First-principles data

Calculations on Fe2NiAl4 (I4/mmm) with DFT (r2SCAN) yield an electric field gradient Vzz at Al of 2.97 ×10²¹ V/m², an Al-site field-gradient asymmetry parameter of 0.52, a magnitude of e²qQ/h at the Al site of 10.5 MHz and a highest-frequency Al NQR line of 3.01 MHz.
Calculations on Nb5ZnSb2 (I4/mcm) with DFT (r2SCAN) yield a bare Drude plasma energy of 2.62 eV, a minimum principal-axis bare plasma energy ħω_p,min of 2.40 eV, a lowest-energy plasmon of 19.29 eV, a −ε′/ε″ (633 nm) of 0.08, an αs (opaque sample) of 41 % and a daylight transmittance of a 10 nm film of 21 %.
With DFT (r2SCAN), we obtain for LiPdRhO4 (Imma) a hole effective mass along c of 1.5 mₑ, a m*h,b of 1.5 mₑ and an a-axis hole effective mass of 5.0 mₑ.
Calculations on CdBeSe2 (Pna21) with DFT (r2SCAN) yield an electron effective mass for density of states calculations of 0.20 mₑ, an effective density of states at the conduction band edge at 300 K of 2.2e+18 per cm³, a CB1–CB2 separation of 0.66 eV, a hole eff. mass of 0.88 mₑ, a density-of-states mass md* for holes of 1.1 mₑ and a NV (300 K) of 2.9e+19 per cm³.
With DFT (r2SCAN), we obtain for CuSb(PO4)2 (P21/m) a m*h,b of 0.86 mₑ, an a-axis hole effective mass of 3.4 mₑ and a hole effective mass mh* normal to the (001) plane of 32 mₑ.
Calculations on Y2AgAuO4 (P-6m2) with hybrid DFT (HSE06) yield a computed minimum direct band gap of 3.68 eV, a computed band gap in the presence of spin-orbit coupling of 3.25 eV and a computed spin-orbit-corrected direct band-gap energy of 3.43 eV.
With r2SCAN+rVV10, we obtain for Cs2Tl2SnBr6 (C2/m) a DOS-weighted average of E − E_VBM over occupied Sn 5s states of -4.89 eV, a 5p-projected electron count per Sn site in the occupied bands of 1.4, a 4p-projected electron count per Br site in the occupied bands of 5.5 and a DOS-weighted average of E − E_VBM over occupied Br 4p states of -2.00 eV.
Calculations on BaCaMgSbAs (Cmc21) with r2SCAN+rVV10 yield an elastic stiffness C11 of 87.0 GPa, an elastic stiffness C12 of 35.2 GPa, an elastic stiffness C13 of 16.3 GPa, an elastic stiffness C22 of 78.5 GPa, an elastic stiffness C23 of 16.6 GPa and an elastic stiffness C33 of 79.3 GPa.